Simulation summary

Task: estimate the PBEsol result for the hafnium titanium nitride HfTiN$_{2}$ (No. 59) ((001) in-plane biaxial strain of -0.75%).
Answer: density of states N(E) averaged over approximately E$_{F}$ ± 0.2 eV 0.360 states/eV per atom

Task: estimate the PBE result for the vanadium niobium phosphide VNbP$_{2}$ (No. 156) (at 6 GPa).
Answer: density of states N(E) averaged over approximately E$_{F}$ ± 0.2 eV 0.663 states/eV per atom

Q: What does PBEsol give for the strontium iron tin oxide SrFe$_{2}$SnO$_{6}$ (No. 123) (at 8 GPa)?
A: The density of states N(E) averaged over approximately E$_{F}$ ± 0.2 eV is 0.358 states/eV per atom, the spin polarization around the Fermi energy is 1.85 % and the max. atomic spin moment m$_{s}$ is 2.593 Bohr magnetons.

Task: estimate the r²SCAN+D3(BJ) result for HfPtSe$_{2}$Te$_{2}$ (No. 10) (at 1 GPa).
Answer: density of states N(E) averaged over approximately E$_{F}$ ± 0.2 eV 0.173 states/eV per atom

Task: estimate the vdW-DF-cx result for A15 V$_{3}$Au.
Answer: density of states N(E) averaged over approximately E$_{F}$ ± 0.2 eV 1.772 states/eV per atom

Q: What does rSCAN give for Cd$_{3}$BiNAs$_{2}$ (No. 187)?
A: The density of states N(E) averaged over approximately E$_{F}$ ± 0.2 eV is 0.166 states/eV per atom.

Q: What does PBE+rVV10L give for Co3PdGeSi3 (R3) (-1.2% uniaxial strain along [0001])?
A: The density of states N(E) averaged over approximately E$_{F}$ ± 0.2 eV is 0.437 states/eV per atom.

Task: estimate the PBEsol result for W2Si (I4/mcm).
Answer: density of states N(E) averaged over approximately E$_{F}$ ± 0.2 eV 0.563 states/eV per atom

Q: What does r²SCAN give for Pd3Ta (I4/mmm) (on the lattice of Pd3Cu)?
A: The density of states N(E) averaged over approximately E$_{F}$ ± 0.2 eV is 0.315 states/eV per atom and the Fermi-surface average of v$_{F}$ is 5.922 10⁵ m/s.

Q: What does PBEsol give for cubic perovskite SrNbO3 (Pm-3m) (remark: doubtful)?
A: The density of states N(E) averaged over approximately E$_{F}$ ± 0.2 eV is 0.247 states/eV per atom.

Task: estimate the PBE result for the Al-Cu compound Al$_{2}$Cu (No. 139) (at 12 GPa).
Answer: density of states N(E) averaged over approximately E$_{F}$ ± 0.2 eV 0.361 states/eV per atom

Q: What does r²SCAN give for the tungsten tantalum sulfide WTaS$_{4}$ (No. 187)?
A: The density of states N(E) averaged over approximately E$_{F}$ ± 0.2 eV is 0.374 states/eV per atom.

Task: estimate the PBEsol result for Nb$_{2}$CO (No. 166).
Answer: density of states N(E) averaged over approximately E$_{F}$ ± 0.2 eV 0.301 states/eV per atom and Fermi-surface average of v$_{F}$ 7.087 10⁵ m/s

Task: estimate the TPSS result for the Ni-Cu compound NiCu$_{5}$ (No. 12) ((001) in-plane biaxial strain of +2%).
Answer: density of states N(E) averaged over approximately E$_{F}$ ± 0.2 eV 0.416 states/eV per atom

Q: What does optB86b-vdW give for the W-Nb compound WNb (No. 65) (same cell size and shape as TaNb)?
A: The density of states N(E) averaged over approximately E$_{F}$ ± 0.2 eV is 0.740 states/eV per atom and the Fermi-surface average of v$_{F}$ is 6.489 10⁵ m/s.

Q: What does PBEsol give for La2RuScO6 (I4/m) (on the lattice of La2RuAlO6)?
A: The density of states N(E) averaged over approximately E$_{F}$ ± 0.2 eV is 0.401 states/eV per atom, the spin polarization around the Fermi energy is -86.65 % and the max. atomic spin moment m$_{s}$ is 0.719 Bohr magnetons.

Task: estimate the PBEsol result for the molybdenum chromium carbide MoCrC$_{2}$ (No. 194) (-3% biaxial strain parallel to (0001), zero out-of-plane strain) (remark: doubtful: the average over energy may be far from the value at the Fermi level itself, and can even change the other way).
Answer: density of states N(E) averaged over approximately E$_{F}$ ± 0.2 eV 0.294 states/eV per atom

Task: estimate the PBE result for the Fe-Pt-Pd-Ni compound Fe$_{2}$Pt$_{3}$PdNi$_{2}$ (No. 25).
Answer: density of states N(E) averaged over approximately E$_{F}$ ± 0.2 eV 0.848 states/eV per atom, spin polarization around the Fermi energy -51.28 % and max. atomic spin moment m$_{s}$ 3.157 Bohr magnetons

Task: estimate the vdW-DF-cx result for the Ta-Nb-W compound TaNbW$_{2}$ (No. 10) (uniaxial strain ε = -3% along [100]).
Answer: density of states N(E) averaged over approximately E$_{F}$ ± 0.2 eV 0.637 states/eV per atom

Task: estimate the PBEsol result for crednerite CuMnO$_{2}$ (uniaxially strained by +1.5% along [010], zero transverse strain) (remark: doubtful).
Answer: density of states N(E) averaged over approximately E$_{F}$ ± 0.2 eV 0.106 states/eV per atom, spin polarization around the Fermi energy 80.35 % and uniaxial stress (tension positive) 3.479 GPa

Q: What does PBE give for In6Sn (C2/m) (remark: doubtful: the k-mesh, or the interpolation on it, may be too coarse)?
A: The density of states N(E) averaged over approximately E$_{F}$ ± 0.2 eV is 0.437 states/eV per atom.

Task: estimate the PBE result for AlSbP$_{2}$Br$_{2}$ (No. 10) (same cell size and shape as AlSbP$_{2}$Cl$_{2}$) (remark: doubtful).
Answer: density of states N(E) averaged over approximately E$_{F}$ ± 0.2 eV 0.237 states/eV per atom

Task: estimate the LAK result for MoP (I41md) (on the lattice of TaP).
Answer: density of states N(E) averaged over approximately E$_{F}$ ± 0.2 eV 0.596 states/eV per atom and Fermi-surface average of v$_{F}$ 4.018 10⁵ m/s

Task: estimate the PBE result for the copper thallium telluride Cu$_{2}$TlTe$_{2}$ (No. 139) (+1% biaxial strain parallel to (001), zero out-of-plane strain).
Answer: density of states N(E) averaged over approximately E$_{F}$ ± 0.2 eV 0.359 states/eV per atom, strain energy 0.977 meV per atom and mean in-plane stress σ$_{∥}$ (positive = tensile) 0.708 GPa

Q: What does PBEsol give for the silver magnesium nitride AgMgN (No. 194) (remark: doubtful)?
A: The density of states N(E) averaged over approximately E$_{F}$ ± 0.2 eV is 0.157 states/eV per atom.

Task: estimate the PBEsol result for KAlSTe (No. 25) (at 1.5 GPa).
Answer: density of states N(E) averaged over approximately E$_{F}$ ± 0.2 eV 0.036 states/eV per atom

Task: estimate the r²SCAN result for W4Mo3 (I4mm).
Answer: density of states N(E) averaged over approximately E$_{F}$ ± 0.2 eV 0.697 states/eV per atom

Task: estimate the PBE result for the strontium calcium aluminum oxide SrCaAl$_{2}$O$_{6}$ (No. 123) (at 6 GPa).
Answer: density of states N(E) averaged over approximately E$_{F}$ ± 0.2 eV 0.632 states/eV per atom

Q: What does PBEsol give for VW (Cmmm)?
A: The density of states N(E) averaged over approximately E$_{F}$ ± 0.2 eV is 0.913 states/eV per atom and the Fermi-surface average of v$_{F}$ is 4.876 10⁵ m/s.

Q: What does MS2 give for a sheet of NiO (+2.4% uniaxial strain in its plane, at right angles to a shortest lattice vector)?
A: The density of states N(E) averaged over approximately E$_{F}$ ± 0.2 eV is 0.451 states/eV per atom, the spin polarization around the Fermi energy is -42.28 % and the max. atomic spin moment m$_{s}$ is 1.164 Bohr magnetons.

Task: estimate the r²SCAN result for silicon carbide (SiC) (No. 194).
Answer: density of states N(E) averaged over approximately E$_{F}$ ± 0.2 eV 0.074 states/eV per atom and relative energy vs. the P63mc polymorph 860.9 meV per atom

Q: What does r²SCAN give for the Pt-Cu-Sn compound PtCuSn$_{2}$ (No. 164) ((0001) in-plane biaxial strain of +1.6%)?
A: The density of states N(E) averaged over approximately E$_{F}$ ± 0.2 eV is 0.373 states/eV per atom and the Fermi-surface average of v$_{F}$ is 9.109 10⁵ m/s.